Within DFT (PBEsol), rutile TiO2 with 2 Ti replaced by Dy and 1 oxygen vacancy in a supercell of 8 formula units (lowest-energy configuration found, relaxed at zero stress, space group Imm2, ideal rutile axes a ≤ b, single domain, clamped, 0 K) (remark: the same calculation in r2SCAN+rVV10 missed its lab check; undoped rutile TiO2 comes out much too soft) is found to have a large-signal εr (E ∥ c, ±1 MV/cm) of 46.5, a field-induced polarization at 1 MV/cm along the c axis of 4.03 μC/cm² and a stored energy density U under an electric field of 1 MV/cm along c of 2.01 J/cm³.
anatase TiO2 with 5 Ti replaced by Zr in a supercell of 8 formula units (stress-free P2 structure, one SQS configuration, indexed on the ideal anatase cell with a ≤ b, 0 K single-domain value at constant strain) was studied in DFT (PBEsol) (remark: the same calculation in r2SCAN+rVV10 missed its lab check), where its effective k value along b over ±1 MV/cm equals 28.5, its ΔPb at 1 MV/cm (stiffer polarity) equals 2.43 μC/cm², its dielectric energy density at 1 MV/cm applied in the less easily polarised sense of the b axis equals 1.21 J/cm³, its ΔPb from 0 to 1 MV/cm (E ∥ b, softer sense) equals 2.44 μC/cm² and its energy-storage density W at E = 1 MV/cm (E ∥ b, softer polarity) equals 1.22 J/cm³.